Calculated properties

According to r2SCAN with a full core hole, an O atom (neighbours Zn at 2.02 Å (which has 4 O), In at 2.05 Å (5 O), In at 2.25 Å (5 O), In at 2.34 Å (6 O)) in amorphous InGaZnO₄ (quenched sample no. 5, free of defects, convolved with a 1 eV broadening function, energies calibrated on the observed peak of ZnO) (remark: not checked against measurements; a learned potential made the glass) has an oxygen K-edge photoabsorption cross section at peak 1 of 4 of 1.16 Mb, an O K-edge XAS peak cross-section (peak 2 of 4) of 0.81 Mb, an oxygen K-edge X-ray absorption cross section at peak 3 of 4 of 0.52 Mb and an oxygen K-edge X-ray absorption cross section at peak 4 of 4 of 0.44 Mb.